Compound; System; Theory; Result
homogeneous gas-phase protolytic reaction between W(CH₃)₅(OH) and H₂O producing W(CH₃)₄(OH)₂ and CH₄; -; ωB97X-D3(BJ); "activation entropy ΔS‡ at 298 K and 1 bar for the singlet pathway from isolated reactants -178.8 J/(mol K); zero-point vibrational energy contribution to the enthalpy of activation from separated reactants along the singlet path 6.4 kJ mol⁻¹"
homogeneous gas-phase protolytic reaction between SiCl(CH₃)₂(NH₂) and NH₃ producing SiCl(CH₃)(NH₂)₂ and CH₄; -; ωB97X-D3(BJ); "activation entropy ΔS‡ at 298 K and 1 bar for the singlet pathway from isolated reactants -157.1 J/(mol K); zero-point vibrational energy contribution to the enthalpy of activation from separated reactants along the singlet path -0.5 kJ mol⁻¹"
vapor-phase conversion of TaBr₅ and SiH(CH₃)₃ into TaHBr₄ and SiBr(CH₃)₃ by exchange of ligands; -; ωB97X-D3(BJ); "activation entropy ΔS‡ at 298 K and 1 bar for the singlet pathway from isolated reactants -172.9 J/(mol K); zero-point vibrational energy contribution to the enthalpy of activation from separated reactants along the singlet path 3.3 kJ mol⁻¹"
abstraction reaction WOF₄ + SiH₃ → WOF₃ + SiH₃F in the gas phase; -; ωB97X-D3(BJ); "S(TS) − S(separated reactants) at 298 K and 1 bar on the doublet spin surface -147.9 J/(mol K); ΔE_ZPE (doublet TS minus separated reactants) 8.0 kJ mol⁻¹"
homogeneous gas-phase protolytic reaction between B(CH₃)(OCH₃)₂ and CH₃OH producing B(OCH₃)₃ and CH₄; -; ωB97X-D3(BJ); "activation entropy ΔS‡ at 298 K and 1 bar for the singlet pathway from isolated reactants -169.0 J/(mol K); zero-point vibrational energy contribution to the enthalpy of activation from separated reactants along the singlet path -6.4 kJ mol⁻¹"
oxidative addition IrH(PF₃)₃(g) + NH₃(g) → IrH₂(NH₂)(PF₃)₃(g); -; ωB97X-D3(BJ); "ΔS‡(298 K, 1 bar) from separated reactants on the triplet surface -137.6 J/(mol K); change in zero-point energy on going from the free reactants to the triplet transition state -8.1 kJ mol⁻¹"
gas-phase protolysis Ni(CH2CHCH2)Cp + PH3 → Ni(PH2)Cp + CH3CHCH2; -; ωB97X-D3(BJ); "ΔS‡(298 K, 1 bar) from separated reactants on the triplet surface -123.9 J/(mol K); change in zero-point energy on going from the free reactants to the triplet transition state -6.7 kJ mol⁻¹"
homogeneous gas-phase protolytic reaction between Rh(CH₂CHCH₂)₃ and CH₃SH producing Rh(CH₂CHCH₂)₂(CH₃S) and CH₃CHCH₂; -; ωB97X-D3(BJ); "activation entropy ΔS‡ at 298 K and 1 bar for the singlet pathway from isolated reactants -183.0 J/(mol K); zero-point vibrational energy contribution to the enthalpy of activation from separated reactants along the singlet path -1.6 kJ mol⁻¹"
gas-phase protolysis Ti(N(CH3)2)3Cp + CH3OH → Ti(N(CH3)2)3(CH3O) + CpH; -; ωB97X-D3(BJ); "activation entropy ΔS‡ at 298 K and 1 bar for the singlet pathway from isolated reactants -173.1 J/(mol K); zero-point vibrational energy contribution to the enthalpy of activation from separated reactants along the singlet path -9.7 kJ mol⁻¹"
homogeneous gas-phase protolytic reaction between MoO₂(NH₂)Br and NH₃ producing MoO₂(NH₂)₂ and HBr; -; ωB97X-D3(BJ); "activation entropy ΔS‡ at 298 K and 1 bar for the singlet pathway from isolated reactants -146.1 J/(mol K); zero-point vibrational energy contribution to the enthalpy of activation from separated reactants along the singlet path -7.2 kJ mol⁻¹"
gas-phase abstraction channel Cu(iPr-amd) + O → Cu(CH₃CH(CH₃)NC(CH₃)NC(CH₃)CH₃) + OH; iPr-amd: N,N'-diisopropylacetamidinate; ωB97X-D3(BJ); "ΔS‡(298 K, 1 bar) from separated reactants on the triplet surface -135.8 J/(mol K); change in zero-point energy on going from the free reactants to the triplet transition state -8.5 kJ mol⁻¹"
vapor-phase conversion of SiH₂I₂ and SiF₄ into SiHFI₂ and SiHF₃ by exchange of ligands; -; ωB97X-D3(BJ); "activation entropy ΔS‡ at 298 K and 1 bar for the singlet pathway from isolated reactants -157.0 J/(mol K); zero-point vibrational energy contribution to the enthalpy of activation from separated reactants along the singlet path 5.3 kJ mol⁻¹"